Calculated properties

1. diamond cubic Si (Fd-3m), Pt on Si's site next to interstitial C, charge +1, spin 1/2, about Cs symmetry, nucleus: Si with 4 Si at 2.34 to 2.36 Å, 3.19 Å from the atom with the most spin, mean of 2 alike: DFT-HSE06 (remark: the isotropic part lacks core polarization) isotropic HFCC of ²⁹Si -36.3 MHz, axial spin-dipolar term b of the ²⁹Si A-tensor (A∥ = a_iso + 2b) -4.43 MHz